{"formula": "SnSi3H", "case": "sheet, with Cl for the outermost H", "xc": "LDA", "calculated min. direct gap [eV]": 0.827}